DFT results

| Formula | Case | Functional | Remark | Xe 3d5/2 core-level binding energy relative to E_F (calibrated against one experimental peak) [eV] |
|---|---|---|---|---|
| TiN(111), with a full layer of NH in the places of the next N | Xe atom (no bond to the surface) of reacted XeF2 (split into Xe (with no bond to the surface) and 2 × F (on Ti)), coverage 1.08 per nm² | PBEsol ΔSCF on r2SCAN+rVV10 geometries | its lab check passed, but had no case like this; an idealized termination; other products may be lower; the hole is probably overscreened in this small cell | 671.65 |